DFT results

amorphous SiO2 with 4.1 OH per nm², C atom (in C5H9N2, which has no bond to the surface; bonded to H and 2 N) of reacted 1,3-dimethylimidazol-2-ylidene (turned into C5H9N2 (with H from the slab, with no bond to the surface)), coverage 0.69 per nm² / r²SCAN on r²SCAN+rVV10 geometries (remark: one small patch, and a learned potential made the glass; the surface is metastable, as it has a lower form; other products may be lower) / Bader charge of C (ground state) 1.05 e / Bader charge of C (with the core hole, counting its charge) -0.18 e / adsorbate's gain of Bader electrons with the core hole (which overstates the charge transfer) 0.07
bare AlN (10-10) substrate, C atom (in C3H9Si; bonded to 3 H and Si, and to Al of the surface) of reacted SiMe4 (split into C3H9Si (on Al and N) and CH3 (on Al)), surface coverage 1.08 nm⁻² / r²SCAN on r²SCAN+rVV10 geometries (remark: other products may be lower) / Bader charge of C (ground state) -0.89 e / Bader charge of C (with the core hole, counting its charge) -1.50 e / adsorbate's gain of Bader electrons with the core hole (which overstates the charge transfer) 0.16